DFT results

Calculations on Mg substituting for Ti in alpha-Ti (P63/mmc) (4.17% Mg) with r2SCAN yield a near-Fermi-level density of states (DOS, window half-width ≈ 0.4 eV) of 1.060 states/eV per atom.
Calculations on EuGe2-type CaSi$_2$ (P$\bar{3}$m1) with PBEsol yield a near-Fermi-level density of states (DOS, window half-width ≈ 0.4 eV) of 0.208 states/eV per atom.
Calculations on neutral B in an interstitial position in rutile-type IrO$_2$ (24-atom host supercell) with r2SCAN yield a near-Fermi-level density of states (DOS, window half-width ≈ 0.4 eV) of 0.391 states/eV per atom.
Calculations on Bi substituting for Sn in SnSi3CGe3 (Pmm2) (1 in 4) with r2SCAN yield a near-Fermi-level density of states (DOS, window half-width ≈ 0.4 eV) of 0.132 states/eV per atom.
Calculations on a Se dopant on a P site in Al$_2$NP (C222) (+0.8% biaxial strain in the (110) plane (indexed on the ordered cell), 1 in 8) with optB86b-vdW yield a near-Fermi-level density of states (DOS, window half-width ≈ 0.4 eV) of 0.061 states/eV per atom.
Calculations on Ru$_3$Al$_2$Si (P$\bar{3}$m1) with PBEsol yield a near-Fermi-level density of states (DOS, window half-width ≈ 0.4 eV) of 0.506 states/eV per atom, a Voigt–Reuss–Hill shear modulus of 126.8 GPa, an E$_{Hill}$ of 324.0 GPa, a maximum zone-centre phonon frequency ω$_{max}$ of the modelled cell of 359.4 1/cm, a direction-averaged ω$_p$ of 6.013 eV and a bare in-plane plasma frequency ω$_p$,ab of 6.271 eV.
Calculations on a Ge dopant on an Al site in ThAl$_2$ (Fd$\bar{3}$m) (1 in every 16 substituted) with r2SCAN yield a near-Fermi-level density of states (DOS, window half-width ≈ 0.4 eV) of 0.723 states/eV per atom.
Calculations on a neutral V-on-Ir antisite in A15 V3Ir (Pm-3n) (32-atom cell) with r2SCAN yield a near-Fermi-level density of states (DOS, window half-width ≈ 0.4 eV) of 0.723 states/eV per atom.
Calculations on a neutral Fe monovacancy in Zr$_2$Fe (I4/mcm) (24-atom host supercell) with PBEsol yield a near-Fermi-level density of states (DOS, window half-width ≈ 0.4 eV) of 1.181 states/eV per atom.
Calculations on a neutral Si monovacancy in Li$_{15}$Si$_4$ (I$\bar{4}$3d) (38-atom host supercell) with PBE yield a near-Fermi-level density of states (DOS, window half-width ≈ 0.4 eV) of 0.194 states/eV per atom.
With PBEsol, we obtain for TaGeSi (P3$_2$12) a near-Fermi-level density of states (DOS, window half-width ≈ 0.4 eV) of 0.321 states/eV per atom.
With r2SCAN, we obtain for a Hg dopant on a Ga site in Li$_2$IrGa (F$\bar{4}$3m) (1 in every 8 substituted) a near-Fermi-level density of states (DOS, window half-width ≈ 0.4 eV) of 0.273 states/eV per atom.